First-principles data

1. beta-PtO2 [Pnnm, #58]: BLYP (remark: doubtful: it includes the strain energy of another functional's geometry) formation energy -0.56 eV per atom; vs observed: PtO2 (phase not stated): formation enthalpy -133.98 kJ/mol (298 K)
2. CrPS3Te, Zn substituting for Cr in a sheet, 1 in 6: DFT-LDA net spin moment of the cell 14 μB, largest spin moment on one atom 2.928 μB
3. BaB2VO6 [R-3, #148], zinc on the boron site, 1 in 8: r2SCAN meta-GGA substitution energy 3.86 eV
4. Pd7AlGe2 [I4/mmm], (100) surface, 8.0 Å film: HISS work function 4.75 eV
5. LaPdAuIn [R3m, #160], (11-20) slab, 9.4 Å film: DFT (PBEsol) work function 3.72 eV
6. K2VCl3F [Immm, #71], selenium on the chlorine site (next to 1 V), 1 in 15: DFT (PBEsol) (remark: not the ground state) substitution energy 1.33 eV
7. AgSnMnTe3 [P21/m], (010) surface, 8.1 Å film: r2SCAN meta-GGA magnetic moment 0.67 μB per atom
8. Sn2Si9C [P3m1, #156], neutral tin vacancy defect (next to 4 Si), 36-atom cell: r2SCAN meta-GGA mean outward shift of the defect site's first shell of neighbours -0.479 Å, largest shift of a host atom 0.575 Å
9. Li2MgI4 [Cmmm, #65], neutral iodine vacancy defect (5-fold site), 42-atom cell, from the pure elements: DFT (PBEsol) formation energy 3.53 eV
10. Zr3Zn3N [Fd-3m, #227], arsenic on the zinc site (6-fold site), 1 in 12: HSE12s density of states within about 0.4 eV of the Fermi level 0.490 states/eV per atom
11. MgCd3Te4 [P-43m], Bi substituting for Te, 1 in 16: BLYP (remark: doubtful: the moment doesn't fit the electron count, so bands are partly filled on this k-mesh) net spin moment of the cell 0.673 μB, largest spin moment on one atom 0.124 μB
12. CaAuBiSe3 [P21/m, #11], (010) slab, 4.0 Å film: HSE06 hybrid DFT calculated band gap 2.01 eV
13. SrCaCr2O8 [C2/m, #12]: r2SCAN meta-GGA hole mass (harmonic mean over directions) 2.820 m_e, energy of mixing from CaCrO4 and SrCrO4 in the Imma structure -0.706 meV/atom
14. NbW4Mo5 [P4/mmm, #123], neutral molybdenum-on-niobium antisite defect, 40-atom cell, from the pure elements: PET-MAD-S 1.6 (machine-learned potential) formation energy 0.24 eV
15. Zn7Se5Te2 [R3m], neutral Li interstitial, 42-atom cell, from the pure elements: DFT (PBEsol) formation energy 0.32 eV
16. Y3Zn [P4/mmm]: vdW-DF2 density of states within about 0.4 eV of the Fermi level 1.323 states/eV per atom